Simulation summary

Formula & Symmetry & Case & Method & Remark & Result \\
\hline
rutile SnO2 & - & Y_Sn center, charge +1, spin 1, about C2v symmetry, nucleus: Sn with 6 O at 1.99 to 2.16 Å, 2.16 Å from the atom with the most spin, mean of 2 alike & HSE06 & the isotropic part lacks core polarization & a_iso(¹¹⁹Sn) 56.9 MHz; A_dip(¹¹⁹Sn) (A∥ = A_iso + 2A_dip) 2.80 MHz \\
Si–Si scission by aqueous HF/H3O⁺ in SiH2(OH)-SiH3 (Si cluster model) & - & associative route in 1 M pre-associated etchant with 3 extra explicit solvent waters & PBE0-D3(BJ)/SMD//B3LYP-D4 & this method missed its lab check & complexation free energy at 25 °C (reactant complex minus separated reactants) 22.8 kJ mol⁻¹; ΔG(separated reactants → TS1) for Si-F formation with 3 H transfers at 25 °C 46.8 kJ mol⁻¹; ΔG(separated reactants → intermediate adduct) at 25 °C 16.2 kJ mol⁻¹; ΔG(TS2) vs. separated reactants (Si–Si cleavage, 3 H transfers, 25 °C) 106.1 kJ mol⁻¹; ΔG(separated reactants → product complex) at 25 °C -83.9 kJ mol⁻¹ \\
*CNH → *CN + *H on Ni2Al3(10-11) (Al-terminated) & - & - & harmonic transition-state theory on rev-vdW-DF2 & this method missed its lab check on barriers & log10(kf/s⁻¹) at 200 °C -1.2; log10(kf/s⁻¹) at 300 °C 1.4; log10(kf/s⁻¹) at 400 °C 3.2; 300 °C reverse rate constant per site at unit coverages, log10(k/s⁻¹) -1.4 \\
otherwise H-covered GaN(0001) & - & reaction N2H4(g) + C2H5* → N2H3* + C2H6(g) (exchange with a surface group; the molecule's H atom bonds to the surface group's C atom, and the rest of the molecule stays on the surface) at a surface Ga atom, H on three top atoms in four, a neighbouring Ga bears H, 1.05 nm² cell & transition-state theory on rev-vdW-DF2//r2SCAN+rVV10 & not checked against measurements; the barrier may be largely the molecule's release from another site & log10(rate/s⁻¹) per free site from the gas at 1 Torr, 700 °C 3.1; log10(rate/s⁻¹) per free site from the gas at 1 Torr, 900 °C 2.9; log10(rate/s⁻¹) per free site from the gas at 1 Torr, 1100 °C 2.8; log10 k_ads→TS (k in s⁻¹) at 700 °C 6.1; log10 k_ads→TS (k in s⁻¹) at 900 °C 7.2; log10 k_ads→TS (k in s⁻¹) at 1100 °C 8.1 \\
a-InGaZnO (In:Ga:Zn = 3:1:1) & - & O vacancy holding one H (charge 0; as H on metal; the missing O was bonded to 2 In and 2 Zn; nearest metals Zn at 1.8 Å, In at 2.1 Å, Zn at 2.5 Å, In at 2.5 Å and Zn at 3.7 Å) & LAK on r2SCAN geometries & not checked against measurements; a learned potential made the glass; it may ionize in a larger cell; this form is never the stable one in HSE06 & rms EPR linewidth ΔB_rms (whole pattern, In, Ga and H hyperfine structure) 155.2 mT; residual In, Ga and H hyperfine-induced ESR width without the dominant nucleus (SD of the full spectrum about its centre) 21.5 mT; normalized participation ratio of the spin density (~170-atom cell) 0.025 \\
Sn at the Σ3(112)[1-10] symmetric tilt GB in fcc Rh & - & solute in place of Rh, solute density per area 2.83 nm⁻² & PBEsol + Landauer transport & the same calculation in r2SCAN missed its lab check on pure metals' clean boundaries; may not be converged & ΔRA relative to the clean boundary 0.116 fΩ m²; ASR (area-specific resistance) 0.501 fΩ m²; average reflection probability R 53.5 %; Landauer G/A 1.068 ×10¹⁵ S/m² \\
(-111) face of bare monoclinic ZrO2 & - & ordered monolayer of the carboxylic acid C12H24O3 (R-COOH → RCOO* + H*, R = 11-hydroxyundecyl, H* on a surface anion), 4.51 molecules/nm², 2 per cell & r2SCAN+rVV10 on rev-vdW-DF2 geometries & not checked against measurements & ΔE_rxn per molecule (vs uncoated surface + gas, negative if favourable) -3.11 eV \\
gaseous Cu(NMe2)2 & - & name: bis(dimethylamido)copper & G0W0@ωB97X-D3(BJ)//ωB97X-D3(BJ) & not checked against measurements & binding energy of the occupied level numbered 1 from the HOMO, degenerate sets counted once 7.0 eV; binding energy of the occupied level numbered 2 from the HOMO, degenerate sets counted once 7.5 eV; binding energy of the occupied level numbered 3 from the HOMO, degenerate sets counted once 8.5 eV; binding energy of the occupied level numbered 4 from the HOMO, degenerate sets counted once 8.8 eV; binding energy of the occupied level numbered 5 from the HOMO, degenerate sets counted once 9.0 eV; binding energy of the occupied level numbered 6 from the HOMO, degenerate sets counted once 9.2 eV \\
amorphous In-Ga-Zn oxide (In:Ga:Zn = 1:4:1) & - & O atom (bonded to 2 Ga and 2 Zn at 1.87 to 2.50 Å), defect-free, quenched sample 7 & r2SCAN with semicore states & such values missed their lab check; a learned potential made the glass & nuclear quadrupole coupling constant C_Q of ¹⁷O 4.46 MHz \\
Si vacancy near the SiO2/Si(111) interface & - & 8.0 Å deep on the Si side of interface 1, 4 Si bonds at the site & HISS & one site in one model; the same calculation in HSE06 missed its lab check & U_eff = E(q+1) + E(q−1) − 2E(q) at q = +1 0.33 eV \\
wurtzite ZnO & - & Ag_Zn–V_Zn pair, spin-polarized, total moment 1 μB at charge state 0 and 0 μB at charge state -1 & HSE06 + one-dimensional multiphonon theory & a lower electronic state was found; the carrier changes its orbital on the way; from an extrapolated curve; such values missed their lab check badly, and real capture can be far faster & hole trapping cross-section at 300 K, direct multiphonon mechanism, trap charge -1 before capture 2.2e-14 cm²; hole trapping cross-section at 150 K, direct multiphonon mechanism, trap charge -1 before capture 4.9e-14 cm²; hole trapping cross-section at 450 K, direct multiphonon mechanism, trap charge -1 before capture 1.3e-14 cm²; direct multiphonon rate coefficient for hole capture at T = 300 K into the defect with initial charge q = -1 2e-07 cm³/s; thermal activation energy of σp near 300 K, hole capture by the defect in charge state -1 -0.03 eV \\
non-crystalline In-Zn oxide of metal composition In:Zn = 1:5 & - & O atom (bonded to 4 Zn; 3.04 Å from the defect) at an O vacancy holding one H (charge +1; as H on metal; the missing O was bonded to 2 In and 2 Zn; nearest metals Zn at 2.0 Å, Zn at 2.0 Å, In at 2.2 Å, In at 2.9 Å and Zn at 3.2 Å) & LAK on r2SCAN geometries & such values missed their lab check; a learned potential made the glass; the sign means little, as η is near 1 & nuclear quadrupole coupling constant C_Q of ¹⁷O -1.34 MHz \\
rs-Al0.75Sc0.25N with 8.33 cation% Mg and 8.33 cation% Si & - & 0 GPa, Al28Sc12Si4Mg4N48 quasirandom supercell, single configuration & r2SCAN+rVV10 & - & effective CN of Al 5.8; average bond length of Al 2.052 Å; effective CN of Sc 5.9; average bond length of Sc 2.155 Å; effective CN of Mg 5.8; average bond length of Mg 2.146 Å \\
oxidative addition reaction Mo(C6H6)(CO)2 + SiH2Cl2 → Mo(SiH2Cl)(C6H6)Cl(CO)2 in the gas phase & - & - & transition-state theory with Eckart tunneling on PW6B95-D3(BJ)//ωB97X-D3(BJ) & the same calculation in ωB97M-V missed its lab check on rates; part of the path wasn't followed, so the barrier may be higher; overstated, as the saddle lies below the reactants; may be far slower at low pressure & log10 of the bimolecular rate constant in cm³/(molecule·s) at 100 °C (high-pressure limit) -9.6; log10 of the bimolecular rate constant in cm³/(molecule·s) at 200 °C (high-pressure limit) -10.2; log10 of the bimolecular rate constant in cm³/(molecule·s) at 300 °C (high-pressure limit) -11.0; log10 of the bimolecular rate constant in cm³/(molecule·s) at 400 °C (high-pressure limit) -11.7 \\
extra Ir atom in hydrogenated amorphous silicon carbide (SiC:H) with 42% H & - & q = -1 e, Fermi level in mid-gap, arithmetic mean over the global-minimum sites of the cells & PBEsol on r2SCAN geometries & not checked against measurements; the glass is a bond-switching model & E_sol (ref. bulk Ir) 0.77 eV; insertion energy relative to an isolated Ir atom -7.60 eV \\
Ag in place of one Ti atom 0.4 Å below the Si/Ti-terminated TiSi(210) surface & - & axes b < c < a & rev-vdW-DF2 & this method missed its lab check on pure metals & formation energy of substitutional Ag on the Ti site (referenced to the elemental solids) 1.44 eV; E_seg (vs. equivalent site 5.1 Å deep, negative when this site is preferred) -1.82 eV \\
adsorbate-free Ir(111) & - & band of the Ti-N stretch of N bonded to two C and Ti (one mode per cell) at the reacting site after the step Ti(NMe2)4 → Ti(NMe2)3* + NMe2*, cell area 1.0 nm² & PBEsol & not checked against measurements; the product may have lower forms & surface-normal component of the infrared intensity per cell 12 km/mol \\
gas-phase silylation reaction SiF4 + SiH2Cl2 → SiHCl2SiF3 + HF & - & - & transition-state theory with Eckart tunneling on ωB97M-V//ωB97X-D3(BJ) & not checked against measurements & log10 of the per-collision reaction probability at 100 °C in the high-pressure limit -46.6; log10 of the per-collision reaction probability at 200 °C in the high-pressure limit -37.7; log10 of the per-collision reaction probability at 300 °C in the high-pressure limit -31.9; log10 of the per-collision reaction probability at 400 °C in the high-pressure limit -27.7 \\
a bilayer of GaSe-type GaInS2 (S-In-Ga-S from the bottom) on SnS2 in AbC AccA stacking & - & sites lettered from the bottom, anions in capitals, strained to a common lattice & rev-vdW-DF2 with spin-orbit coupling & not checked against measurements & valence band edge Ev relative to the upper vacuum level (at fractional position 0.28 along the line from Γ to K) -6.246 eV; VBM weight on layer 1 from the bottom 20 %; VBM weight on layer 2 from the bottom 80 %; CBM at M vs. vacuum (top surface) -5.088 eV; layer-projected weight of the conduction band minimum (CBM) on layer 1 from the bottom 96 %; layer-projected weight of the conduction band minimum (CBM) on layer 2 from the bottom 4 % \\
β-Si3N4 & P63/m & Hf on Si's site next to a vacancy of N, on the N site with 3 Si neighbours at a mean 1.74 Å, net spin 0 μB at charge -1 and 1 μB at charge -2, in a metastable form at charge -1 & DD-r2SCAN & - & E(−/2−) - E_VBM 5.14 eV; E_CBM - E(−/2−) 1.81 eV \\
non-crystalline In-Ga oxide of metal composition In:Ga = 1:1 & - & O atom (bonded to 3 Ga; 3.93 Å from the defect) at an O vacancy (charge +2; the missing O was bonded to 1 In and 2 Ga; nearest metals Ga at 2.1 Å, In at 2.3 Å, Ga at 2.4 Å, Ga at 3.0 Å and In at 3.5 Å) & r²SCAN & not checked against measurements; a learned potential made the glass; without the cell's charged background, about 0.2 eV higher per unit of positive charge; with the core hole its sign may differ & initial-state chemical shift of the O 1s binding energy from its mean in the defect-free film 0.00 eV; O 1s binding energy shift without final-state effects, relative to the same atom in the absence of the defect 0.36 eV \\
zinc blende GaAs & - & N_i center, most stable geometry for each charge state & r²SCAN & the spin is unsure; one charge would lose its carrier to a band & E(+/0) - E_VBM -0.25 eV; pressure coefficient of ε(+1/0) − EV -8 meV/GPa; pressure coefficient of the depth of the (+1/0) charge transition level below the conduction band edge 119 meV/GPa \\
4H-SiC & - & Be_Si–F_C pair, 4H polytype, charge +1, on the C site with 4 Si at 1.89 Å and the Si site with 4 C at 1.89 to 1.90 Å, atom: C with 1 Be at 1.80 Å and 3 Si at 1.84 to 1.85 Å, 1.8 Å from the defect & r2SCAN ΔSCF & such values missed their lab check & C 1s binding energy shift with respect to the corresponding site in the pristine bulk -0.48 eV; ΔEB(C 1s) relative to the perfect-crystal C site average -0.51 eV; initial-state term of ΔEB(C 1s) (defective minus perfect crystal, same site) -0.50 eV; final-state term of the C 1s CLS (referenced to the equivalent site in the defect-free bulk) 0.02 eV \\
TiN(111)/orthorhombic Hf0.5Zr0.5O2/TiN(111) stack with 5.6 additional O atoms per nm² & - & Ti atom (bonded to 4 N at 2.08 to 2.12 Å and 2 O at 2.17 to 2.41 Å; bonded to the added N; in the electrode's outer plane that the polarization points away from) at N on O's site (1.3 Å outside the electrode's outer plane that the polarization points away from) in a stack & PBEsol ΔSCF on r2SCAN geometries & atoms' shifts narrowly missed their lab check; one small model of the interface; the oxide has a head-to-head domain wall & Ti 2p core-level shift relative to the same atom in the defect-free structure 0.00 eV; Ti 2p ΔBE, initial-state part (with defect minus without, same atom) -0.05 eV; final-state component of the Ti 2p CLS vs. the same atom in the defect-free cell 0.05 eV \\
Ni2AuSn4 & #166 & - & r²SCAN & not checked against measurements & percentage Ni s character of the projected density of states at the Fermi level 1 %; Ni p-orbital share of the PDOS at EF 3 %; percentage Ni d character of the projected density of states at the Fermi level 32 %; percentage Au s character of the projected density of states at the Fermi level 3 %; Au p-orbital share of the PDOS at EF 1 %; percentage Au d character of the projected density of states at the Fermi level 4 % \\
a-InGaZnO (In:Ga:Zn = 3:2:1) & - & O atom (bonded to 3 In; 2.94 Å from the defect) at interstitial H (charge +1; as a hydroxyl; nearest metals In at 2.4 Å, In at 2.6 Å, Ga at 3.0 Å, In at 3.1 Å and In at 3.3 Å) & HSE06 on r2SCAN geometries & such values missed their lab check; a learned potential made the glass & nuclear quadrupole coupling constant C_Q of ¹⁷O 4.72 MHz \\
cristobalite-like GeSe2 & #122 & Re_Ge center & G0W0 from r2SCAN + r2SCAN+rVV10 relaxation energies & spin-orbit coupling matters here, and is left out; less sure for a partly filled d or f shell; not converged with the cell's size; not checked against measurements & E(+/0) - E_VBM 1.05 eV \\
non-crystalline In-Ga oxide of metal composition In:Ga = 1:2 & - & In atom (bonded to 5 O; 3.16 Å from the defect) at interstitial H (charge -1; as H on metal; nearest metals Ga at 1.6 Å, Ga at 1.8 Å, Ga at 2.9 Å, Ga at 3.1 Å and In at 3.2 Å) & LAK on r2SCAN geometries & such values missed their lab check, which had only other elements; a learned potential made the glass; usually not the lowest form at this charge; includes a lasting rearrangement of the glass & nuclear quadrupole interaction constant C_Q(¹¹⁵In) -224 MHz \\
OsAl & #221 & Ar trapped at a vacancy of Al, Ar with 7 Al and 4 Os neighbors, one Os leaving its site to form the antisite Os_Al & PBEsol on rescaled r2SCAN geometries & not checked against measurements; the small cell strains the interstitial, raising its energy; the lone vacancy reconstructs, with one Os atom moved from its own site to a site of Al & ZPE-uncorrected E_bind(Ar_i–vacancy) with attraction taken as positive 6.22 eV; Ar–vacancy binding energy (relative to interstitial Ar, positive for attraction, with r2SCAN ZPE correction) 6.24 eV \\
conversion of surface-bound Al(CH3)3F and WF5 into surface-bound Al(CH3)2F and W(CH3)F5 on W(110) & - & - & harmonic transition-state theory on rev-vdW-DF2 & this method missed its lab check on barriers; a bond is so stretched that an adsorbate may be little more than its pieces; a lower path, on which other bonds change too, may exist; the path's real top is probably higher; only an estimate, as no saddle converged; further bonds break past the saddle & 300 °C reverse rate constant per site at unit coverages, log10(k/s⁻¹) 8.4 \\
wet-etch step in which H3PO4 in water breaks the Si-N bond of the SiCN cluster model SiF3-N(CH3)SiH3 & - & explicit solvation by 3 further H2O, 1 mol dm⁻³ etchant, by an associative mechanism & ωB97M-V/C-PCM//B3LYP-D4 & this method missed its lab check & complexation free energy at 25 °C (reactant complex minus separated reactants) 35.1 kJ mol⁻¹; Gibbs free energy of the first transition state (Si-O bond formation) relative to the separated reactants at 25 °C 33.3 kJ mol⁻¹; Gibbs energy change from the separated reactants to the first intermediate (adduct) at 25 °C 19.5 kJ mol⁻¹; ΔG of TS2 vs. separated reactants (H transfer, 25 °C) 34.2 kJ mol⁻¹; relative free energy at 25 °C of the adduct formed as the second intermediate, with the sum of the isolated reactants set to zero -12.3 kJ mol⁻¹; free energy of the Si–O bond-forming transition state TS3 relative to the isolated reactants at 25 °C 6.0 kJ mol⁻¹ \\
antimony adatom on molybdenum (211) & - & - & RPBE & not checked against measurements & E_ads (vs. isolated atom, negative = bound) -4.473 eV \\